DFT results

monoclinic TlCoTiS<sub>3</sub> (space group P2<sub>1</sub>/m)
functional: r2SCAN
computed E<sub>g</sub>: 0.50 eV

orthorhombic LiCaUS<sub>4</sub> (space group Imma)
functional: HSE06
computed E<sub>g</sub>: 2.37 eV

tetragonal BaPd<sub>4</sub>Zn<sub>8</sub> (space group I4/mmm)
functional: r2SCAN
computed E<sub>g</sub>: 0.00 eV

Li3LuSb2 (space group P-3m1)
functional: HSE06
computed E<sub>g</sub>: 0.19 eV

orthorhombic Li<sub>3</sub>FeF<sub>6</sub>
functional: HSE06
computed E<sub>g</sub>: 5.29 eV

monoclinic Ta<sub>3</sub>S<sub>4</sub> (space group C2/m)
functional: HSE06
computed E<sub>g</sub>: 0.00 eV

monoclinic PrYNBr<sub>3</sub> (space group C2/m)
functional: HSE06
remark: 4f levels left out
computed E<sub>g</sub>: 2.79 eV

monoclinic LaZnB<sub>5</sub>O<sub>10</sub> (space group P2<sub>1</sub>/c)
functional: r2SCAN
computed E<sub>g</sub>: 5.59 eV

triclinic C<sub>26</sub>H<sub>28</sub>Cl<sub>2</sub>CuN<sub>4</sub>Se<sub>4</sub> (space group P-1)
functional: HSE06
computed E<sub>g</sub>: 2.81 eV

Na2CuPS4 (space group I-4)
functional: r2SCAN
computed E<sub>g</sub>: 2.46 eV

orthorhombic Ba<sub>3</sub>CaSn<sub>3</sub> (space group Cmcm)
functional: r2SCAN
computed E<sub>g</sub>: 0.00 eV

monoclinic Na<sub>2</sub>Ca<sub>3</sub>HfO<sub>6</sub> (space group C2/m)
functional: HSE06
computed E<sub>g</sub>: 5.66 eV

monoclinic TlBeCrTe<sub>3</sub> (space group P2<sub>1</sub>/m)
functional: HSE06
computed E<sub>g</sub>: 0.87 eV

rhombohedral CaHg<sub>2</sub>TeO<sub>6</sub> (space group R-3)
functional: HSE06
computed E<sub>g</sub>: 2.30 eV

monoclinic C<sub>12</sub>H<sub>20</sub>O<sub>5</sub> (space group C2)
functional: HSE06
computed E<sub>g</sub>: 5.82 eV

K2LiLuCl6 (space group Fm-3m)
functional: r²SCAN+rVV10
computed E<sub>g</sub>: 5.81 eV